Calculated properties

Within PET-OMat-S (machine-learned potential), In₆Te₃SeS₄ (P1) is found to have a Hill shear modulus of 18.23 GPa, an E_VRH of 46.70 GPa, a highest phonon frequency at q = 0 for the cell used in the calculation of 212.6 cm⁻¹, a mixing energy relative to In₃Se₂S₂ and In₃Te₂S₂ in the C2/m structure of 2.952 meV/atom, a ν_H of 0.281 and a polycrystalline longitudinal elastic wave velocity v_l of 3.258 km s⁻¹.